Computed values

- LiSiBS4 (No. 82): r2SCAN shifted to the HSE06 gap long-wavelength index of refraction 2.25, ε_∞ 5.05, 589 nm refractive index 2.32, zero-frequency electronic birefringence Δn(0) 0.026, refractive-index anisotropy at 589 nm 0.025, Abbe number 23